Q: What does transition-state theory on r2SCAN+rVV10 give for tetrakis(dimethylamido)hafnium adsorbed on a full inhibitor layer of iodoethane (bound by EtI → C2H5* + I*; 1.7 per nm²), less one molecule per cell, on a-HfO₂ slab with 6.7 surface OH per nm² (A = 1.19 nm², P = 10 Pa) (remark: not checked against measurements; one patch of a glass that a learned potential made; with estimated vibrations)?
A: The log10 θ_mol,eq (fractional, non-reactive) at 250 °C is -4.3.

Task: estimate the r²SCAN result for an O atom (bonded to 2 Ga and 1 Zn at 1.83 to 1.94 Å) in underdense amorphous InGaZnO₄ of density 5.24 g/cm³ (non-defective cell, melt-quench realization 6) (remark: such values missed their lab check; a learned potential made the glass).
Answer: nuclear quadrupole coupling constant C_Q of ¹⁷O 5.35 MHz and EFG asymmetry parameter η 0.54

Task: estimate the r2SCAN+rVV10 on r2SCAN geometries result for an additional rhodium atom in the amorphous HfSiO₄ matrix (charge state 0, ground-state site in each structural model, averaged over models) (remark: not checked against measurements; a learned potential made the glass).
Answer: formation energy in the Rh-rich limit (bulk Rh reference) 2.47 eV and solution energy with a gas-phase Rh atom as reference -3.32 eV

Task: estimate the r2SCAN+rVV10 result for diffusion of the Sc vacancy in bulk Al3Sc (remark: the same calculation in r2SCAN missed its lab check).
Answer: migration activation energy 3.89 eV

Task: estimate the rev-vdW-DF2 result for the decomposition of adsorbed Ti(HN(CH₃)₂)(NH) to adsorbed Ti(NH) and HN(CH₃)₂ species on the N/Ti-terminated (100) surface of TiN.
Answer: Ti–N distance in the transition state, breaking bond 3.61 Å, transition-state imaginary-mode wavenumber with immobile slab atoms, sign dropped 66 cm⁻¹, q_Bader(ads) at the TS 0.02 e and ΔE_ZPE‡ for the forward reaction -0.06 eV

Q: What does r2SCAN+rVV10 give for one H2 molecule in amorphous Ga2O3 (at one cell's bottleneck, in a ring of 5 Ga and 5 O atoms, centred 1.68 Å from the nearest atom of the undisturbed glass, closest contact H to O 1.93 Å) (remark: a learned potential made the glass; bonds of the glass change; for the intact gas, which may also react with the glass)?
A: The hopping distance for the barrier crossing is 2.6 Å, the net displacement of the most displaced host atom in the barrier-crossing event is 0.9 Å, the saddle-point energy of that single hop relative to its higher-energy endpoint (lower-precision settings) is 0.18 eV and the activation energy for that single hop out of the deeper well (coarser computational settings) is 0.73 eV.

Task: estimate the ωB97M-V//r2SCAN+rVV10 with a CCSD(T) cluster correction result for the reaction O-SiH2I* + H2O → O-SiH2(OH)* + HI (co-reactant's ligand exchange; following O-H* + SiH2I2 → O-SiH2I* + HI; the grafted Si is bonded to one O of the surface) on amorphous SiO2 with 4.1 OH per nm² (1.45 nm² cell) (remark: r2SCAN+rVV10 missed its lab check on barriers; one patch of a glass that a learned potential made).
Answer: ΔE‡ (from the adsorbed state) 0.80 eV, relative energy of the transition state (zero = separated reactants) 0.30 eV and reverse activation energy from the adsorbed products 0.99 eV

Task: estimate the HSE06 on r2SCAN+rVV10 geometries result for La-doped polar orthorhombic ZrO₂ (Pca2₁) with La on 6.25% of cation sites and charge-compensating vacancies on 1.56% of O sites (stress-free, single Zr₃₀La₂O₆₃ special quasirandom structure, collective polarization reversal through the nonpolar tetragonal intermediate).
Answer: calculated energy band gap (at the transition state) 4.94 eV

Q: What does LAK on r2SCAN geometries give for an O atom (bonded to 1 In and 3 Zn; 3.56 Å from the defect) at an O vacancy (charge +2; the missing O was bonded to 1 In and 2 Zn; nearest metals In at 2.4 Å, Zn at 2.4 Å, Zn at 2.7 Å, In at 3.6 Å and In at 3.7 Å) in amorphous In-Zn oxide (In:Zn = 5:1) (remark: such values missed their lab check; a learned potential made the glass)?
A: The nuclear quadrupole coupling constant C_Q of ¹⁷O is -2.60 MHz.

Q: What does rev-vdW-DF2 give for a 4-atom In cluster on bare GaN(10-10) (lowest form found, unreacted with the surface) (remark: the same calculation in r2SCAN+rVV10 missed its lab check)?
A: The energy gain per atom on clustering of isolated adatoms (positive if clustering is favourable) is 0.31 eV, the energy required to detach a single atom from the cluster onto the bare surface as an isolated adatom is 0.57 eV, the per-atom atomization energy of the supported cluster, to free atoms and the bare surface is 2.46 eV and the energy required to break up into separate 2- and 2-atom clusters on the surface is 0.94 eV.

Q: What does LAK give for SnAuLi₂ [#216] (r2SCAN-relaxed structure)?
A: The product of bulk resistivity and electron mean free path, ρ₀λ, for constant mean free path is 12.0 ×10⁻¹⁶ Ω m².

Q: What does LDA give for o-ZrO₂:Ge (Pca2₁, 12.5% of cations) with the dopants filling successive neighbouring cation planes stacked along [100] (σ = 0, Zr₂₈Ge₄O₆₄ cell, uniform +P → tetragonal → −P switching) (remark: not checked against measurements)?
A: The transition-state energy for polarization switching, relative to the initial polar state is 34.2 meV per formula unit, the energy difference between the reversed and initial states at fixed dopant positions is 3.2 meV per formula unit and the ferroelectric polarization Ps along c, half of the total reversal 2P_s is 40.5 μC/cm2.

Q: What does optB88-vdW//r2SCAN+rVV10 give for Mo(C6H6)2 adsorbed on Si(100)-(2×1), with one H on each dimer atom (1.18 nm² cell) (remark: not checked against measurements; a structure isn't fully relaxed)?
A: The non-dissociative adsorption energy (negative if bound) is -0.74 eV.

Task: estimate the ωB97M-V/SMD//B3LYP-D4 result for the aqueous oxidation of the Si-C bond of Si(OH)3-CH3 (a cluster model of a low-k organosilicate) by peracetic acid (with 3 extra water molecules treated explicitly, 1 mol L⁻¹ etchant, oxidation via a multistep mechanism) (remark: this method missed its lab check; probably too high, as this functional overestimates saddles with a long O-O bond).
Answer: gas-phase electronic component of the free-energy barrier at 25 °C 93.8 kJ mol⁻¹, implicit solvation contribution to the free energy barrier at 25 °C 0.8 kJ mol⁻¹, ZPE correction to the activation free energy at 25 °C 8.0 kJ mol⁻¹, thermal contribution to the activation enthalpy (excluding zero-point energy) at 25 °C -5.0 kJ mol⁻¹ and −TΔS contribution to ΔG‡ at 25 °C 63.3 kJ mol⁻¹

Task: estimate the r2SCAN+rVV10//rev-vdW-DF2 result for cyclo[CH(SiI3)CHCHCHCH] adsorbed on Si-terminated C54-TiSi2(111) (remark: the same calculation in rev-vdW-DF2 missed its lab check).
Answer: adsorption energy, with more negative values meaning stronger binding -0.98 eV and formation energy relative to HI(g), SiH₄(g), CH₄(g) and H₂(g) 3.51 eV

Task: estimate the ωB97M-V//ωB97X-D3(BJ) result for the gas-phase electron–PF₂Br collision process yielding the PFBr⁺ fragment ion, a neutral F atom and 2 free electrons (remark: not checked against measurements).
Answer: 0 K thermochemical threshold energy 13.80 eV